{"compound": "Cu₃Po₄Ta", "space_group": "P4̄3m, No. 215", "method": "HSE06", "calculated E_g (direct) [eV]": 2.01}
{"compound": "KSSeTa", "space_group": "P6₃mc, No. 186", "method": "r²SCAN+rVV10 with independent particles and HSE06's gap", "variation of the optical absorption onset with polarisation [eV]": 0.27, "ion-clamped dielectric constant within the independent-particle approximation (IPA)": 10.06, "maximum theoretical power conversion efficiency (PCE) of a solar absorber layer 500 nm thick [%]": 18.2, "α at λ = 589 nm [per μm]": 28.29}